Ni2Al3 (P-3m1, No. 164), Br bound to the Ni vacancy by r²SCAN (remark: not checked against measurements; the lowest interstitial has a host atom off its site, which may take a high barrier to reach) -> base-10 logarithm of the number of vacancies per host atom needed to bind half of the bromine atoms at 100 °C -20.3, base-10 logarithm of the number of vacancies per host atom needed to bind half of the bromine atoms at 400 °C -11.1, base-10 logarithm of the number of vacancies per host atom needed to bind half of the bromine atoms at 800 °C -6.9